Within r2SCAN, TiNiRuAl intermetallic (space group F-43m, #216) is found to have a volume of 13.3 Å³/atom.

ZrPd4Pt (space group Cmmm) was studied in r2SCAN, where its volume equals 15.8 Å³/atom.

HfTi2Pd4Sb4 (space group I-42m) was studied in r2SCAN, where its volume equals 21.7 Å³/atom.

ScZrRu intermetallic (space group Ima2, #46) was studied in r2SCAN, where its volume equals 20.0 Å³/atom.

Within r2SCAN+rVV10, Cs$_2$CeNp$_2$S$_6$ (cesium cerium neptunium sulfide) (space group C2/m, #12) is found to have a volume of 32.8 Å³/atom.

Au$_5$In$_2$ intermetallic (space group C2/m, #12) was studied in r2SCAN, where its volume equals 19.5 Å³/atom.

F6 K1 Si1 Tl1 (space group P312, #149) was studied in r2SCAN, where its volume equals 17.8 Å³/atom.

Within r2SCAN, YMg$_2$ZrAu$_4$ intermetallic (space group P4/mmm, #123) is found to have a volume of 19.6 Å³/atom.

DyFeGe$_2$ (dysprosium iron germanide) (space group P2$_1$/m, #11) was studied in r2SCAN, where its volume equals 18.1 Å³/atom.

Within r2SCAN+rVV10, In3Se (space group Imma) is found to have a volume of 26.4 Å³/atom.

Within r2SCAN, TiSn$_2$ intermetallic (space group Fddd, #70) is found to have a volume of 22.4 Å³/atom.

YIr$_4$B$_4$ (yttrium iridium boride) (space group P4$_2$/n, #86) was studied in r2SCAN, where its volume equals 12.7 Å³/atom.

Ag3PdCl7 (space group Cm) was studied in r2SCAN+rVV10, where its volume equals 24.1 Å³/atom.

Within r2SCAN, Co3Ni12Cu (space group P4/mmm) is found to have a volume of 10.6 Å³/atom.

Within r2SCAN+rVV10, Ge1 K1 S1 Te2 Tl1 (space group C2/m, #12) is found to have a volume of 32.9 Å³/atom.

BaY2Ga6 (space group P6/mmm) was studied in r2SCAN, where its volume equals 23.3 Å³/atom.